DFT results

## AlFeTeO6 [P-31c]
r²SCAN+U results
G: 108 GPa
Young's modulus E: 274 GPa
negative ratio of transverse to axial strain: 0.26
ρ: 5.52 g/cm^3
bulk modulus: 188 GPa
A^U: 0.10

## AgNiSc2C [P4/mmm]
DFT-r2SCAN results
G: 63.7 GPa
Young's modulus E: 164 GPa
negative ratio of transverse to axial strain: 0.28
ρ: 5.77 g/cm^3
bulk modulus: 125 GPa
A^U: 0.59

## InLa2Si2 [P4/mbm]
DFT-r2SCAN results
G: 36.5 GPa
Young's modulus E: 91.5 GPa
negative ratio of transverse to axial strain: 0.25
ρ: 5.82 g/cm^3
bulk modulus: 59.2 GPa
A^U: 1.6

## InNi4CuSe8 [F-43m]
DFT-r2SCAN results
G: 26.8 GPa
Young's modulus E: 72.5 GPa
negative ratio of transverse to axial strain: 0.35
ρ: 6.23 g/cm^3
bulk modulus: 80.6 GPa
A^U: 0.99

## GaRhSr [P4/nmm]
DFT-r2SCAN results
G: 29.3 GPa
Young's modulus E: 70.8 GPa
negative ratio of transverse to axial strain: 0.21
ρ: 6.02 g/cm^3
bulk modulus: 33.4 GPa
A^U: 1.5

## Zn2Cu3Y2 [C2/m]
DFT-r2SCAN results
G: 27.2 GPa
Young's modulus E: 73.6 GPa
negative ratio of transverse to axial strain: 0.35
ρ: 6.74 g/cm^3
bulk modulus: 82.5 GPa
A^U: 0.70

## InMg2Sr5 [Pbam]
DFT-r2SCAN results
G: 11.0 GPa
Young's modulus E: 27.5 GPa
negative ratio of transverse to axial strain: 0.25
ρ: 3.08 g/cm^3
bulk modulus: 18.2 GPa
A^U: 0.41

## Y6ScAl2 [C2/m]
DFT-r2SCAN results
G: 27.0 GPa
Young's modulus E: 68.4 GPa
negative ratio of transverse to axial strain: 0.27
ρ: 4.16 g/cm^3
bulk modulus: 49.2 GPa
A^U: 1.4